chlorine-covered silicon (110) surface, reaction P(SiH3)3(g) + Cl* → P(SiH3)2* + SiH3Cl(g) (exchange with a surface group; the two bonds swap partners) at a surface Si atom, 1.25 nm² simulation cell by r2SCAN+rVV10 (remark: includes the strain of a crowded layer; the saddle may be that of another motion) => ΔZPE‡ (transition state minus adsorbed state) 0.08 eV, ZPE(TS) − ZPE(separated reactants) 0.08 eV